DFT results

r²SCAN+U gives Mn3Al8O18 [R-3, no. 148] a B0 of 251 GPa.
r²SCAN gives Ba3Sc4O9 [R-3m, no. 166] a B0 of 131 GPa.